Q: What does r2SCAN give for Co3 Ni1 V2 in Cmmm?
A: The magnetization M is 0.00 μ_B/atom.